* monoclinic ZrO2 (P21/c), Ca on Zr's site next to Si on Zr's site, charge -2, atom: Si with 4 O at 1.62 to 1.70 Å, part of the defect: r2SCAN net Bader charge on Si in the ground state 3.16 e
* β-Si₃N₄(0001) with 6.0 F and 6.0 NH per nm², surface Si atom (bonded to 3 N, and to N of the adsorbate; 1.2 Å below the adsorbate-free surface's top heavy atom) beside reacted Zr(NMe2)4 (split into C6H18FN3Zr (with F from the slab, with no bond to the surface) and C2H6N (on Si)), coverage 0.67 per nm²: r2SCAN on r2SCAN+rVV10 geometries (remark: other products may be lower) net Bader charge of the silicon atom in the ground state 3.09 e, Bader charge of Si with the core hole (hole charge included) 3.08 e
* Si₀.₅Ge₀.₅(100)-(2×1):H with one H per dimer atom, surface Si atom (bonded to H, Si and Ge, and to S of the adsorbate; 0.1 Å above the adsorbate-free surface's top heavy atom) beside adsorbed atomic S, coverage 0.82 per nm²: r2SCAN on r2SCAN+rVV10 geometries (remark: one random arrangement of the alloy; a bond of the surface opens) net Bader charge of the silicon atom in the ground state 1.40 e, Bader charge of Si with the core hole (hole charge included) 0.21 e
* clean Si(100)-p(2×2) with buckled dimers, surface Si atom (bonded to 3 Si, and to C of the adsorbate; 0.3 Å below the adsorbate-free surface's top heavy atom; one of 2 alike) beside intact adsorbed phenol, coverage 0.85 per nm²: r2SCAN on r2SCAN+rVV10 geometries net Bader charge of the silicon atom in the ground state 0.66 e, Bader charge of Si with the core hole (hole charge included) -0.81 e, initial-state Si 2p3/2 CLS range over like atoms (max − min) 0.25 eV
* hydroxylated anatase TiO₂(001) surface (4.7 terminal OH/nm²), Si atom (bonded to 3 H and N; one of 2 alike) of intact adsorbed trisilylamine, coverage 0.78 per nm²: r2SCAN on r2SCAN+rVV10 geometries (remark: the real surface's full reconstruction is left out) net Bader charge of the silicon atom in the ground state 2.73 e, Bader charge of Si with the core hole (hole charge included) 2.02 e, core-hole-induced increase in the adsorbate's Bader electron count (overestimates CT) 0.17, initial-state Si 2p3/2 CLS range over like atoms (max − min) 0.07 eV
* unfunctionalized (0001) face of hexagonal La₂O₃, Si atom (bonded to N and 3 C; one of 2 alike) of intact adsorbed SiMe3(NHSiMe3), coverage 0.83 per nm²: r2SCAN on r2SCAN+rVV10 geometries (remark: a little less sure, as it converged slowly) Bader charge of Si with the core hole (hole charge included) 2.13 e, core-hole-induced increase in the adsorbate's Bader electron count (overestimates CT) 0.09
* pristine Mo(110), Si atom (in BrSi; bonded to Br, and to 4 Mo of the surface) of reacted SiBr4 (split into BrSi (on Mo) and 3 × Br (on Mo)), coverage 0.89 per nm²: r2SCAN on r2SCAN+rVV10 geometries (remark: other products may be lower) net Bader charge of the silicon atom in the ground state 0.24 e, Bader charge of Si with the core hole (hole charge included) -0.44 e, core-hole-induced increase in the adsorbate's Bader electron count (overestimates CT) 1.37
* hafnon (hafnium orthosilicate), pair made of La at the Hf position and a vacant O site (La(Hf)–Vac(O)), charge +1, atom: Si with 4 O at 1.60 to 1.75 Å, 2.5 Å from the defect: r2SCAN net Bader charge on Si in the ground state 3.16 e, Bader charge difference Δq of Si (defective minus pristine crystal) -0.03 e